Simulation summary

When Ag2InGaO4 (space group C2/m) is calculated with vdW-DF (remark: doubtful: it includes the strain energy of another functional's geometry), the formation energy is -1.15 eV/atom.

We ran GGA-PBE on SnSiO₄ (space group P4̄2₁m, tetragonal) and found that its formation energy is -2.02 eV/atom.

When EuPdAgAs2 (space group P4/nmm) is calculated with GGA-PBE, the formation energy is -0.68 eV/atom.

We ran PET-OMat-S+D3(BJ) (machine-learned potential) on HgMgCl₂Br₂ (space group Cm, monoclinic) and found that its formation energy is -1.35 eV/atom.

We ran r2SCAN+rVV10 on HgCl (space group Pm3̄m, cubic) and found that its formation energy is -0.26 eV/atom. In the lab, Hg2Cl2 (I4/mmm) shows a formation enthalpy of -265 kJ/mol (298 K).

We ran revPBE on Ge3Sn3N8 (space group R-3m) (remark: doubtful: it includes the strain energy of another functional's geometry) and found that its formation energy is 0.35 eV/atom.

When CoWSi₄ (space group P4/mmm, tetragonal) is calculated with GGA-PBEsol (remark: doubtful: it includes the strain energy of another functional's geometry), the formation energy is -0.29 eV/atom.

When TiTaC2 (space group R3m) is calculated with GGA-PBE, the formation energy is -0.20 eV/atom.

When Y3LaO6 (space group R3) is calculated with GGA-PBE, the formation energy is -3.50 eV/atom.

When Zn₄CdS₅ (space group R3m, rhombohedral) is calculated with GGA-PBE, the formation energy is -0.81 eV/atom.

We ran r2SCAN meta-GGA on TiSnBa₂O₆ (space group P4/mmm, tetragonal) (remark: doubtful: it includes the strain energy of another functional's geometry) and found that its formation energy is -2.91 eV/atom.

We ran PET-OMAD-S (machine-learned potential) on Sn3SSe4Te (space group P3m1) (remark: doubtful: it includes the strain energy of another functional's geometry) and found that its formation energy is -0.30 eV/atom.